Calculated properties

Crystal & System & Functional & Remark & Result \\
\hline
vacuum-separated ZrO$_{2}$ (101) slab containing 12 cation planes and constructed from the non-centrosymmetric orthorhombic structure (space group Pca2_1) & bulk polarization along c, pristine surfaces, named by the polarization of the unrelaxed slab & r²SCAN+rVV10 & not checked against measurements; the film left that phase as it relaxed, and what it became depends on the search & mean nearest-neighbor cation–anion distance in cation layer 7 from the polarization's positive face 2.152 angstrom; mean nearest-neighbor cation–anion distance in cation layer 8 from the polarization's positive face 2.155 angstrom; mean nearest-neighbor cation–anion distance in cation layer 9 from the polarization's positive face 2.141 angstrom; mean nearest-neighbor cation–anion distance in cation layer 10 from the polarization's positive face 2.144 angstrom; mean nearest-neighbor cation–anion distance in cation layer 11 from the polarization's positive face 2.106 angstrom; mean nearest-neighbor cation–anion distance in cation layer 12 from the polarization's positive face 2.081 angstrom \\
freestanding Hf$_{0.5}$Zr$_{0.5}$O$_{2}$ membrane with (001) faces and 8 cation layers, derived from the monoclinic P21/c polymorph & Hf and Zr alternating from plane to plane, clean and uncapped & r²SCAN+rVV10 & not checked against measurements & ⟨d$_{bond}$⟩ in cation layer 7 from the higher-E$_{vac}$ face 2.122 angstrom; ⟨d$_{bond}$⟩ in cation layer 8 from the higher-E$_{vac}$ face 2.061 angstrom \\